DFT results

Calculations on one Ne atom in LaAlO3 in the amorphous state (at one cell's bottleneck, in a ring of 2 Al, 2 La and 4 O atoms, centred 1.35 Å from the nearest atom of the undisturbed glass, closest contact Ne to O 2.32 Å, at the transition state) with r²SCAN+rVV10 (remark: a learned potential made the glass; bonds of the glass change; the top is approximate, as no saddle converged) yield a q_Bader(Ne) of -0.06 e, a max. glass-atom displacement of 0.99 Å and a glass strain energy of 1.12 eV.